At the rev-vdW-DF2 level, CH₂OH on Cl-precovered Rh(111) (6.0 Cl/nm²) (supercell area of 1.01 nm²) shows a shortest bond from adsorbate C to surface Rh of 2.08 Å, a shortest bond from adsorbate O to surface Rh of 2.17 Å, a C-H bond length within the adsorbate of 1.10 Å, a C-O bond length within the adsorbate of 1.44 Å and a O-H bond length within the adsorbate of 1.00 Å.